First-principles data

Crystal  Case  Method  Summed spin population Σρ(Ge) [electrons]  Summed spin population Σρ(O) [electrons]  Summed spin population Σρ(Zn) [electrons]
rutile germanium dioxide  Zn-on-Ge substitution, charge q = 0, electron spin 1, symmetry ≈ Cs  DD-PBE0 on HSE06 geometries  -0.04  1.87  0.17